{"formula": "gas-phase proton-transfer reaction AlH(CH3)I + HI → AlHI2 + CH4", "xc": "ωB97X-D3(BJ)", "change in entropy from reactants to products at 298 K and 1 bar [J/(mol K)]": -23.8, "ΔZPE_rxn [kJ mol⁻¹]": 13.1}
{"formula": "extra Sc atom in fluorosilicate glass (SiOF) with 7% F", "case": "charge: +1, configurational average over supercells", "xc": "r²SCAN+rVV10 on r²SCAN geometries", "remark": "not checked against measurements; the glass is a bond-switching model; a lower path may be missing; an electronic state is unsure", "activation barrier for moving 10 Å from the ground-state site [eV]": 2.69}
{"formula": "hydroxylated SnO2(110) surface of rutile carrying 4.7 terminal plus 4.7 bridging OH per nm²", "case": "C atom (in C2F3O2; bonded to 2 O and C) of the adsorbed product of the step OH* + CF3COOH → O2CCF3* + H2O, adsorbate coverage of 0.78 per nm²", "xc": "r²SCAN ΔSCF on r²SCAN+rVV10 geometries", "remark": "not checked against measurements; the product may have lower forms; less sure, as electrons probably drifted into a level that the hole pulls down", "C 1s core-electron binding energy shift (ΔCEBE) relative to C bound to 2 O and C in an isolated CF3COOH molecule [eV]": -2.11, "C 1s BE shift due to final-state effects (ref. C bound to 2 O and C in CF3COOH vapour) [eV]": -1.73}
{"formula": "alpha-aluminium oxide", "case": "aluminum self-interstitial, total magnetic moment 1 μB for q = +2 and 0 μB for q = +1", "xc": "DFT-HSE06", "remark": "one charge is never the lowest (negative U)", "configuration coordinate displacement ΔQ for the +2/+1 transition [amu^½ Å]": 1.84, "peak atomic displacement for the +2/+1 charge-state pair [angstrom]": 0.21}
{"formula": "Hf-site Zn near the a-HfO2/a-In3GaZn2O8 interface", "case": "1.7 Å inside a-HfO2 from interface #2, 6 oxygen neighbours, Fermi level at the amorphous In3GaZn2O8 VBM, relative to bulk hcp Zn and hcp Hf", "xc": "HISS", "remark": "one site in one model; a hybrid's energy for a metal is a doubtful reference; not checked against measurements", "defect formation energy E_f for q = +1 [eV]": 8.04, "defect formation energy E_f for q = 0 [eV]": 9.32, "defect formation energy E_f for q = -1 [eV]": 11.93}
{"formula": "atomic F adsorbed on Al-terminated D023-ZrAl3(110)", "xc": "optB88-vdW//rev-vdW-DF2", "remark": "the same calculation in rev-vdW-DF2 missed its lab check on binding energies", "Gibbs adsorption energy within the harmonic approximation at 200 °C and 10 Pa [eV]": -4.75, "Gibbs adsorption energy within the harmonic approximation at 300 °C and 10 Pa [eV]": -4.54, "Gibbs adsorption energy within the harmonic approximation at 400 °C and 10 Pa [eV]": -4.33}
{"formula": "CH3CH2I adsorbed on Ru(0001) with an Cl precoverage of 5.9 nm⁻²", "case": "lateral cell area: 1.02 nm²", "xc": "rev-vdW-DF2", "d_min(I–Ru), adsorbate I to surface Ru [angstrom]": 2.69, "d_max(C-H) within the adsorbate [angstrom]": 1.10, "length of the C–C bond in the adsorbed state [angstrom]": 1.51, "C-I bond length of the adsorbed species [angstrom]": 2.21}
{"formula": "a Ti vacancy in a stack of monoclinic HfO2(001) between TiN(111) electrodes", "case": "in the electrode's outer plane at interface 1, at a site bonded to 1 Hf + 3 N + 1 O, 6.3×10¹³ per cm²", "xc": "LAK", "remark": "one site in one model; the defect moves or rebonds away from this site; only its sign was checked against measurements", "electron barrier shift (positive for an increase in effective work function) [eV]": 0.26}
{"formula": "the reaction Ir(cyclo[C(CH2CH2)CHCHCHCH])(cod)* → Ir(cod)* + cyclo[C(CH2CH2)CHCHCHCH]* on Ir(100)", "case": "cod: 1,5-cyclooctadiene", "xc": "harmonic transition-state theory on optB88-vdW//rev-vdW-DF2", "remark": "the same calculation in rev-vdW-DF2 missed its lab check on barriers; an adsorbate's ring lies on the surface, and has nearly left its metal; close to its periodic image, so may depend on the cell's size; the barrier may be far too high, as the path may not begin at the reactant's lowest pose; no saddle, as the path falls straight to the products", "log10(k_1/s⁻¹), forward step, T = 200 °C": 7.2, "log10(k_1/s⁻¹), forward step, T = 300 °C": 8.2, "log10(k_1/s⁻¹), forward step, T = 400 °C": 8.8}
{"formula": "amorphous In-Ga-Zn oxide (In:Ga:Zn = 5:1:3)", "case": "O atom (bonded to 2 In, 1 Ga and 1 Zn; to 1 In, 1 Ga and 2 Zn without the defect; 1.74 Å from the defect) at an O vacancy holding one H (charge +1; as H on metal; the missing O was bonded to 2 In and 2 Zn; nearest metals In at 1.9 Å, Zn at 2.0 Å, Zn at 2.4 Å, In at 2.6 Å and Ga at 3.5 Å)", "xc": "DFT-r2SCAN", "remark": "not checked against measurements; a learned potential made the glass; without the cell's charged background, about 0.2 eV higher per unit of positive charge; with the core hole its sign may differ", "initial-state O 1s core-level binding energy shift relative to the O average in the defect-free film [eV]": 0.37, "initial-state ΔBE(O 1s) vs. the same atom without the defect [eV]": 0.18}
{"formula": "uncoated RuO2(110) substrate", "case": "ordered monolayer of the sulfonic acid C4H10O3S (R-SO3H → RSO3* + H*, R = butyl, H* on a surface anion)", "xc": "BEEF-vdW on rev-vdW-DF2 geometries", "remark": "not checked against measurements; r2SCAN+rVV10's magnetism here may be an artefact; a small difference, which magnifies errors; at one density or more, without spin, though the layer may be magnetic", "ΔE_rxn per additional molecule for a coverage change from 2.55 to 3.40 nm⁻² (exothermic if negative) [eV]": -0.8}
{"formula": "(OH + H)/Si(100)-(2×1) (one pair per dimer, all OH on one side of the row)", "case": "C atom (in a molecule with no bond to the surface; bonded to 3 H and C) of intact adsorbed HexSH, adsorbate coverage of 0.85 per nm²", "xc": "HSE06 ΔSCF on r²SCAN+rVV10 geometries", "remark": "its lab check passed, but had no case like this; the surface is metastable, as it has a lower form", "C 1s BE (vs. E_vac of the adsorbate-free surface, one-point calibration to experiment) [eV]": 289.24}